At the DFT (PBEsol) level, a (110)-oriented surface of CuAu-type InMg (film thickness 18.3 Å) shows an E$_{vac}$ − E$_F$ of 4.0 eV.
According to DFT-LDA, a (10$\bar{1}$0)-oriented surface of ordered KCl$_{0.5}$Br$_{0.5}$ (space group R$\bar{3}$m) (film thickness 3.8 Å) has an average nearest-neighbour interatomic distance of 2.890 Å, a slab thickness between the outermost nuclei of 7.706 Å and a shortest interatomic distance of 2.770 Å.
According to optB88-vdW, SnSi$_4$GeC$_4$ (space group Cm) has a cell volume per atom of 13 A^3/atom.
According to DFT (PBEsol), Al$_6$Ag (space group R$\bar{3}$) has a bulk modulus B of 88 GPa.
According to LAK, a (111)-oriented surface of Cs$_2$GeCl$_6$ (space group Fm$\bar{3}$m) (film thickness 17.1 Å) (remark: doubtful: it includes the strain energy of another functional's geometry) has a surface formation energy of 0.1 J/m2.
According to DFT (PBE), the neutral Te vacancy (site 1 of 6) in a sheet of Bi$_3$SbTe$_6$ (simulation box of 20 atoms) has a thickness d from the bottommost to the topmost atom of 7.504 Å, an average nearest-neighbor outward relaxation at the defect site of -0.087 Å and a maximum host-atom displacement of 0.302 Å.
According to PW91, TiHf$_2$Se$_6$ (space group R$\bar{3}$) (remark: doubtful) has a near-Fermi-level density of states (DOS, window half-width ≈ 0.2 eV) of 0.140 states/eV per atom.
At the PET-OMat-S+D3(BJ) (machine-learned potential) level, a (010)-oriented surface of orthorhombic MgSiN$_2$ (film thickness 12.9 Å) shows a surface formation energy of 2.4 J/m2.
According to DFT (PBEsol), a (11$\bar{2}$0)-oriented surface of BiGaCu$_2$ (space group P$\bar{6}$m2) (film thickness 8.1 Å) has a surface formation energy of 0.8 J/m2.
According to DFT (PBE), a neutral Sb vacancy (site 1 of 6) in Ga5AlSb6 (space group P3m1) (36-atom cell) (remark: doubtful) has a net magnetic moment of the simulation cell (spin only) of 0.141 μB and a largest single-site spin moment (m$_{max}$) of 0.014 μB.
According to EAM (force field), a (110)-oriented surface of B2 AlNi (film thickness 6.0 Å) has a surface formation energy of 1.9 J/m2.
At the WC level, a B-for-C substitution in Ti$_2$C (space group Fd$\bar{3}$m) (x_B = 25%) shows a near-Fermi-level density of states (DOS, window half-width ≈ 0.4 eV) of 0.619 states/eV per atom.